Calculated properties

With rev-vdW-DF2, we obtain for an ordered monolayer of the amine C12H27N (R-NH2 → RNH2*, R = dodecyl) on bare monoclinic ZrO2(-111) (4.51 molecules per nm², 2 per cell) (remark: this kind of calculation missed its lab check; such tilts were far too large) a mean tilt of the tails from the surface normal of 39 degrees.
With rev-vdW-DF2, we obtain for an ordered monolayer of the carboxylic acid C7H6O2 (R-COOH → RCOO* + H*, R = phenyl, H* on a surface anion) on pristine (111) face of Cu2O (4.84 molecules per nm², 3 per cell) (remark: this kind of calculation missed its lab check; such tilts were far too large; a non-stoichiometric surface may be more stable; not every molecule is bonded to the surface; protons moved, so the layer isn't quite the equation's product; includes a rearrangement of the surface) a mean tilt of the tails from the surface normal of 22.3 degrees.
Calculations on an ordered monolayer of the carboxylic acid C7H5F9O2 (R-COOH → RCOO* + ½ H2, R = 1H,1H,2H,2H-perfluorohexyl) on Cu(111) (clean surface) (3.64 molecules per nm², 2 per cell) with rev-vdW-DF2 (remark: this kind of calculation missed its lab check; such tilts were far too large) yield a mean tilt of the tails from the surface normal of 34 degrees.
With rev-vdW-DF2, we obtain for an ordered monolayer of the thiol C6HF5S (R-SH → RS* + ½ H2, R = pentafluorophenyl) on bare Au(111) (3.92 molecules per nm², 2 per cell) (remark: this kind of calculation missed its lab check; without the metal adatoms that real thiolates bind; such tilts were far too large; without the herringbone reconstruction) a mean tilt of the tails from the surface normal of 28 degrees.
Calculations on an ordered monolayer of the alkyne C6H10 (Si-H* + R-C≡CH → Si-CH=CHR*, R = butyl) on H-passivated Si(111) surface with one H per top-layer Si (5.21 molecules per nm², 2 per cell) with rev-vdW-DF2 (remark: this kind of calculation missed its lab check; such tilts were far too large) yield a mean tilt of the tails from the surface normal of 46 degrees.
With rev-vdW-DF2, we obtain for an ordered monolayer of the phosphonic acid C12H27O3P (R-PO(OH)2 → RPO3* + H2, R = dodecyl) on W(110) (clean surface) (4.04 molecules per nm², 2 per cell) (remark: this kind of calculation missed its lab check; such tilts were far too large) a mean tilt of the tails from the surface normal of 43.5 degrees.
Calculations on an ordered monolayer of the phosphonic acid C12H11O3P (R-PO(OH)2 → RPO3H* + H*, R = biphenyl-4-yl, H* on a surface anion) on bare monoclinic HfO2(-111) (4.58 molecules per nm², 2 per cell) with rev-vdW-DF2 (remark: this kind of calculation missed its lab check; such tilts were far too large; a proton has passed between the heads, so the equation gives their average form) yield a mean tilt of the tails from the surface normal of 23.5 degrees.
Calculations on an ordered monolayer of the carboxylic acid C13H26O2 (R-COOH → RCOO* + ½ H2, R = dodecyl) on pristine (100) face of TiN (3.2 molecules per nm², 2 per cell) with rev-vdW-DF2 (remark: this kind of calculation missed its lab check; such tilts were far too large) yield a mean tilt of the tails from the surface normal of 56 degrees.
Calculations on an ordered monolayer of the alcohol C8H18O (R-OH → RO* + H*, R = octyl, H* on a surface anion) on clean alpha-Al2O3 (0001) (3.41 molecules per nm², 2 per cell) with rev-vdW-DF2 (remark: this kind of calculation missed its lab check; such tilts were far too large; protons moved, so the layer isn't quite the equation's product; a surface atom has sunk, which raises the work function, and another form may be as low) yield a mean tilt of the tails from the surface normal of 54.5 degrees.
With rev-vdW-DF2, we obtain for an ordered monolayer of the phosphonic acid C12H11O3P (R-PO(OH)2 → RPO3H* + H*, R = biphenyl-4-yl, H* on a surface anion) on bare monoclinic WO3(001) (3.69 molecules per nm², 2 per cell) (remark: this kind of calculation missed its lab check; such tilts were far too large; protons moved, so the layer isn't quite the equation's product) a mean tilt of the tails from the surface normal of 29 degrees.
Calculations on an ordered monolayer of the phosphonic acid C8H19O3P (R-PO(OH)2 → RPO3H* + H*, R = octyl, H* on a surface anion) on bare anatase TiO2(101) slab (3.45 molecules per nm², 2 per cell) with rev-vdW-DF2 (remark: this kind of calculation missed its lab check; such tilts were far too large) yield a mean tilt of the tails from the surface normal of 51.5 degrees.
Calculations on an ordered monolayer of the aminosilane C12H29NSi (O-H* + R-SiMe2(NMe2) → O-SiMe2R* + HNMe2, R = octyl) on α-quartz SiO2(0001) surface with a geminal silanol density of 9.7 nm⁻² (3.25 molecules per nm², 2 per cell) with rev-vdW-DF2 (remark: this kind of calculation missed its lab check; such tilts were far too large) yield a mean tilt of the tails from the surface normal of 49.5 degrees.